Computed values

| formula | space group | system | method | result | experiment |
|---|---|---|---|---|---|
| RhTaO4 | Cmmm | - | DFT-r2SCAN | crystal density 8.63 g/cm³; cohesive energy (E_coh) 6.27 eV per atom; density of states at the Fermi energy 0.038 per eV per atom | - |
| Lu3Bi13O24 | R3 | - | DFT-r2SCAN | crystal density 8.81 g/cm³; energy relative to competing phases 18 meV atom⁻¹; cohesive energy (E_coh) 4.52 eV per atom | - |
| SiC | Aem2 | - | DFT-r2SCAN | crystal density 3.03 g/cm³; energy relative to competing phases 184 meV atom⁻¹; cohesive energy (E_coh) 6.26 eV per atom | SiC (hexagonal, P63mc): density = 3.17 g/cm³ (single crystal); SiC (zinc blende, F-43m): cohesive energy = 1185 kJ/mol, or 6.141 eV per atom |
| Pt2Ag2Hg3 | I4/mmm | - | DFT-r2SCAN | crystal density 15.04 g/cm³; energy relative to competing phases 158 meV atom⁻¹; cohesive energy (E_coh) 2.60 eV per atom; density of states at the Fermi energy 0.32 per eV per atom | - |
| PdGeSb | P21/c | - | DFT-r2SCAN | crystal density 8.13 g/cm³; energy relative to competing phases 34 meV atom⁻¹; cohesive energy (E_coh) 3.79 eV per atom; density of states at the Fermi energy 0.12 per eV per atom | - |
| AcSc15Te16 | P-3m1 | - | DFT-r2SCAN | crystal density 5.74 g/cm³; energy relative to competing phases 36 meV atom⁻¹; cohesive energy (E_coh) 4.45 eV per atom; density of states at the Fermi energy 0.67 per eV per atom | - |
| LaCu16Ga8Al7Te32 | P1 | no spin | HSEsol | crystal density 5.75 g/cm³ | - |
| LiBiO2(OH)2 | P21/c | - | r2SCAN+rVV10 | crystal density 6.30 g/cm³; energy relative to competing phases -4 meV atom⁻¹; cohesive energy (E_coh) 3.82 eV per atom | - |
| ThRh2In | P63/mmc | - | DFT-r2SCAN | crystal density 11.29 g/cm³; energy relative to competing phases 51 meV atom⁻¹; cohesive energy (E_coh) 5.61 eV per atom; density of states at the Fermi energy 0.68 per eV per atom | - |
| In2AlN3 | Imm2 | - | DFT-r2SCAN | crystal density 6.05 g/cm³; energy relative to competing phases 52 meV atom⁻¹; cohesive energy (E_coh) 4.35 eV per atom | - |
| α-BeO | - | - | r2SCAN+U | crystal density 3.03 g/cm³ | density = 3.03 g/cm³ (alpha, 300 K) |
| Cs2Pt3Ge4 | I4/mmm | - | r2SCAN+rVV10 | crystal density 8.78 g/cm³; cohesive energy (E_coh) 4.36 eV per atom; density of states at the Fermi energy 0.465 per eV per atom | - |
| Ag2In2Te3S | C2 | - | r2SCAN+rVV10 | crystal density 5.79 g/cm³; energy relative to competing phases 22 meV atom⁻¹; cohesive energy (E_coh) 3.15 eV per atom | - |
| Al7As3S6 | F222 | - | r2SCAN+rVV10 | crystal density 2.89 g/cm³; energy relative to competing phases 67 meV atom⁻¹; cohesive energy (E_coh) 4.31 eV per atom | - |
| Cu24AsSe6S5 | P1 | - | DFT-r2SCAN | crystal density 6.45 g/cm³; energy relative to competing phases 39 meV atom⁻¹; cohesive energy (E_coh) 3.64 eV per atom; density of states at the Fermi energy 0.17 per eV per atom | - |
| Zr2NbTe2 | I4/mmm | - | r2SCAN+rVV10 | crystal density 7.20 g/cm³; energy relative to competing phases 96 meV atom⁻¹; cohesive energy (E_coh) 5.51 eV per atom; density of states at the Fermi energy 0.51 per eV per atom | - |
| LaPt4Au | F-43m | - | DFT-r2SCAN | crystal density 16.67 g/cm³; energy relative to competing phases 7 meV atom⁻¹; cohesive energy (E_coh) 5.80 eV per atom; density of states at the Fermi energy 0.52 per eV per atom | - |
| Na7Cu3HgP4 | P1 | - | DFT-r2SCAN | crystal density 3.49 g/cm³; cohesive energy (E_coh) 2.63 eV per atom | - |
| Y4Ir3TaO14 | R-3m | - | DFT-r2SCAN | crystal density 8.36 g/cm³; energy relative to competing phases 34 meV atom⁻¹; cohesive energy (E_coh) 6.52 eV per atom | - |
| Rb3Sc3Po2Se4 | C2/m | - | DFT-r2SCAN | crystal density 5.06 g/cm³; energy relative to competing phases 30 meV atom⁻¹; cohesive energy (E_coh) 4.00 eV per atom | - |
| AuZnAl | F-43m | - | DFT-r2SCAN | crystal density 8.85 g/cm³; energy relative to competing phases 36 meV atom⁻¹; cohesive energy (E_coh) 3.14 eV per atom; density of states at the Fermi energy 0.33 per eV per atom | - |
| CaF2-type NiSi2 | - | - | DFT (LDA) | crystal density 4.99 g/cm³; energy relative to competing phases -42 meV atom⁻¹; density of states at the Fermi energy 0.28 per eV per atom | density = 4.83 g/cm³ |
| CuNi3As8O16 | C222 | - | DFT-r2SCAN | crystal density 4.69 g/cm³; energy relative to competing phases 6 meV atom⁻¹; cohesive energy (E_coh) 4.31 eV per atom | - |
| Hf2RuBi2 | I4/mmm | - | DFT-r2SCAN | crystal density 11.86 g/cm³; energy relative to competing phases 88 meV atom⁻¹; cohesive energy (E_coh) 5.08 eV per atom; density of states at the Fermi energy 0.61 per eV per atom | - |